{"formula": "Al12Ru4Y3", "sg": "P63/mmc", "xc": "DFT (r2SCAN)", "magnetic moment on the yttrium atom [Bohr magnetons]": 0.06}